First-principles data

formula	space group	theory	result
potassium cerium plutonium oxide K3Ce3PuO8	R-3m, no. 166	r²SCAN+U	absolute local spin moment on Ce including SOC 0.91 Bohr magnetons; absolute local spin moment on Pu including SOC 3.43 Bohr magnetons
Rb2Pa(BO3)2	R-3m, no. 166	DFT-r2SCAN	absolute local spin moment on Pa including SOC 0.74 Bohr magnetons